We ran r²SCAN molecular dynamics on one impact of a neutral 25 eV He atom on bare W(100) (incident along the normal, on a line that passes 1.19 Å from W at the top and 1.11 Å from W 1.5 Å below the top, slab at 0 K) (remark: not checked against measurements; one trajectory, not a mean) and found that its E_kin(reflected He) is 23.21 eV, its E_out/Ein for reflected He is 92.8 %, its θf (scattered He, from normal) is 47 deg and its angle between the incident and final velocities of the scattered He is 133 deg.